## AlCl₃/Rh(100) adsorption system
rev-vdW-DF2 results
remark: this method missed its lab check on binding energies
harmonic free energy of adsorption at 10 Pa (200 °C): -1.16 eV
harmonic free energy of adsorption at 10 Pa (300 °C): -0.92 eV
harmonic free energy of adsorption at 10 Pa (400 °C): -0.67 eV

## Al(C₂H₅)₂Cl(ads) on NiAl(100) with Al termination
optB88-vdW//rev-vdW-DF2 results
remark: the same calculation in rev-vdW-DF2 missed its lab check on binding energies; some starts fell apart, so it may be short-lived
harmonic free energy of adsorption at 10 Pa (200 °C): -0.79 eV
harmonic free energy of adsorption at 10 Pa (300 °C): -0.51 eV
harmonic free energy of adsorption at 10 Pa (400 °C): -0.24 eV